* rhombohedral F6 Ge1 Ni1 [R$\bar{3}$, rhombohedral]: r²SCAN+U nearest neighbours (Ge–F) 1.80 Å, nearest neighbours (Ni–F) 2.01 Å
* monoclinic Ag2 Hg1 Se2 Si1 Te2 [C2, monoclinic], hole carriers: HSE06 with spin–orbit coupling highest power factor over relaxation time (with a coefficient of at least 100 microvolt per K, 300 K) 8.4 ×10¹⁰ W/(m K² s)
* cubic perovskite RbHgF$_{3}$: r²SCAN with spin–orbit coupling (remark: The undoped crystal's own electrons and holes change the coefficient by 10 μV/K or more up to 10¹⁸ per cm³ at 900 K, and the second set's often at heavier doping and lower temperature too. Those values hang on the gap, and on giving electrons and holes the same relaxation time. r2SCAN usually makes a gap too narrow. HSE06 gives these bands a gap of 2.21 eV) undoped conductivity over relaxation time (600 K) 0.00065 ×10¹⁸ per Ω m s, undoped conductivity over relaxation time (900 K) 0.028 ×10¹⁸ per Ω m s
* monoclinic C1 N5 O2 Rb1 [Cc, monoclinic]: r²SCAN electronic permittivity 2.42, ionic permittivity 1.91, refractive index 1.55, birefringence 0.108, reflectance below the gap 0.047, electronic polarisability 10.4 Å³ per formula unit
* tetragonal Ba1 Ge3 Pd1 [I4mm, tetragonal]: r²SCAN resistivity rise at 300 K 0.35 % per K, resistivity at 77 K 4.0 μΩ cm, resistivity of 8nm wire along best of three axes at 300 K 34 μΩ cm, current weighted mean free path at 300 K 8.0 nm, Drude lifetime at 300 K 9.0 fs, electronic thermal conductivity by Wiedemann Franz at 300 K 33 W/(m K)
* rhombohedral Hf1 S8 Zr3 [R$\bar{3}$m, rhombohedral], free carriers (electrons): r²SCAN with spin–orbit coupling (remark: The undoped crystal's own electrons and holes change the coefficient by 10 μV/K or more up to 10¹⁸ per cm³ at 900 K, and the second set's often at heavier doping and lower temperature too. Those values hang on the gap, and on giving electrons and holes the same relaxation time. r2SCAN usually makes a gap too narrow. HSE06 gives these bands a gap of 1.60 eV) Seebeck coefficient at 600 K (doping 1e+18 per cm³) -642 μV/K, Seebeck coefficient at 600 K (doping 1e+19 per cm³) -444 μV/K, Seebeck coefficient at 600 K (doping 1e+20 per cm³) -252 μV/K, Seebeck coefficient at 600 K (doping 1e+21 per cm³) -94 μV/K
* HfO2 [Pca21]: r²SCAN (remark: signs depend on the cell's orientation) Pockels coefficient (r13) 6.53 pm/V, Pockels coefficient (r33) -6.26 pm/V, Pockels coefficient (r23) 2.27 pm/V, Pockels coefficient (r51) 1.84 pm/V, Pockels coefficient (r42) 1.16 pm/V
* cubic N1 Zn3 Zr3 [Fd$\bar{3}$m, cubic], Zn 2p XPS peak, reference: zinc, in space group 194: r²SCAN binding energy from the Fermi level 1021.23 eV, binding energy shift -0.57 eV, initial state part of the shift -0.36 eV, screening part of the shift -0.21 eV
* perovskite KZnF$_{3}$ [Pm$\bar{3}$m, cubic], free carriers (electrons): HSE06 with spin–orbit coupling Seebeck coefficient at 900 K (doping 1e+18 per cm³) -536 μV/K, Seebeck coefficient at 900 K (doping 1e+19 per cm³) -340 μV/K, Seebeck coefficient at 900 K (doping 1e+20 per cm³) -157 μV/K
* orthorhombic In2 S1 Te2 [Imm2, orthorhombic], hole carriers: HSE06 with spin–orbit coupling Seebeck coefficient at 900 K (doping 1e+18 per cm³) 643 μV/K, Seebeck coefficient at 900 K (doping 1e+19 per cm³) 447 μV/K, Seebeck coefficient at 900 K (doping 1e+20 per cm³) 266 μV/K, Seebeck coefficient at 900 K (doping 1e+21 per cm³) 133 μV/K
* rhombohedral Hf1 O3 Sn1 [R$\bar{3}$, rhombohedral], free carriers (electrons): r²SCAN with spin–orbit coupling Seebeck coefficient at 600 K (doping 1e+18 per cm³) -735 μV/K, Seebeck coefficient at 600 K (doping 1e+19 per cm³) -536 μV/K, Seebeck coefficient at 600 K (doping 1e+20 per cm³) -338 μV/K, Seebeck coefficient at 600 K (doping 1e+21 per cm³) -140 μV/K
* tetragonal Pt1 Ru1 Sb2 Zr2 [I$\bar{4}$2d, tetragonal], temp. 600 K: r²SCAN frequency below which heat is carried (50%) 61 cm-1, frequency below which heat is carried (90%) 148 cm-1
* LaY(AsO4)2 [I-4], at 300 K: r²SCAN cubic forces at classical thermal displacements percent of harmonic 14, four phonon percent of heat carrying phonons scattering 3, tunnelling percent of conductivity 4
* tetragonal Ba3 O6 Y2 [I4/mmm, tetragonal]: r²SCAN strongest Raman line 571 cm-1, strongest Raman line percent of area 30, strongest Raman line efficiency 77 ×10⁻⁹ per cm per sr, total Raman efficiency 260 ×10⁻⁹ per cm per sr, mean electronic permittivity 3.86
* tetragonal Cu1 La1 O1 S1 [P4/nmm, tetragonal], hole carriers: HSE06 with spin–orbit coupling Seebeck coefficient at 900 K (doping 1e+18 per cm³) 729 μV/K, Seebeck coefficient at 900 K (doping 1e+19 per cm³) 530 μV/K, Seebeck coefficient at 900 K (doping 1e+20 per cm³) 334 μV/K, Seebeck coefficient at 900 K (doping 1e+21 per cm³) 149 μV/K
* wurtzite ZnSe [P63mc]: r²SCAN largest Pockels coefficient 2.68 pm/V, largest n3r 43.2 pm/V, largest n3r over the permittivity along the field 4.50 pm/V